Simulation summary

[r²SCAN-D4/SMD//B3LYP-D4 with 12 explicit outer waters] dissociation step [Mg(C4H5O6)(H2O)5]⁺ = [Mg(C4H4O6)(H2O)5] + H⁺ (aqueous), ligand, in any protonation state: L-tartrate (remark: the same calculation in ωB97M-V/SMD missed its lab check; the method's mean absolute error on like measurements is 2.6 log units): acidity constant pK_a at 25 °C = -2.4
[PBEsol] low-cristobalite SiO2(101) (single-silanol coverage: 4.9 nm⁻²), band of the Si-O stretch of OH bonded to Hf and Si (one mode per cell) at the reacting site before the step O-HfCl3* + Me2NNH2 → O-HfCl2(NHNMe2)* + HCl (earlier: HfCl4 binds at O-H and loses Cl as HCl), 1.6 nm² cell (remark: not checked against measurements; less sure, as it couples to atoms that were held): infrared band strength per cell for out-of-plane polarisation = 26 km/mol
[HSE06] monoclinic O2Zr, Ge_Zr–Ge_Zr, charge -1, spin 1/2, about C1 symmetry, nucleus: O with 1 Ge at 1.83 Å and 2 Zr at 2.11 to 2.18 Å, 1.83 Å from the atom with the most spin (remark: this charge is never the stable one): ¹⁷O isotropic hyperfine coupling constant = -51.5 MHz, axial component of the ¹⁷O hyperfine tensor, (A∥ − A_iso)/2 = -11.3 MHz, eQV_zz/h at the ¹⁷O nucleus = -4.83 MHz, quadrupole asymmetry parameter = 0.32, ∫(ρ↑ − ρ↓) dV over the atom's Voronoi cell = 0.068 electrons, local s-channel spin population (PAW-sphere projection) = 0.006 electrons
[HSE06] Ga7AlAs8 (space group F-43m), interstitial Ag, an ordered alloy, with the pure elements as reservoirs (remark: a lower state may be missing; not checked against measurements): defect formation energy E^f for a mid-gap Fermi level = 2.00 eV, favored charge state for the Fermi level at the gap center = 1 e, formation energy at the VBM for charge state +1 = 1.26 eV